Calculated properties

monoclinic Ca3Ti2Ir2O12 [Pm, monoclinic] was studied in r²SCAN+rVV10, where its largest local moment equals 0.74 μ_B, its magnetisation μ_0M equals 0.00 T and its energy change from FM to the most stable non-FM ordering equals -23.8 meV per magnetic atom.